Calculated properties

r2SCAN+SOC + Boltzmann transport run on Ca₂Pt₂Cd (No. 71) (remark: the same calculation in r2SCAN missed its lab check) finished: phonon-limited resistivity at 295 K (along a) = 9.41 μΩ cm, phonon-limited resistivity at 295 K (along b) = 13.8 μΩ cm, phonon-limited resistivity at 295 K (along c) = 14.8 μΩ cm, phonon-limited resistivity at 295 K (averaged over directions) = 12.2 μΩ cm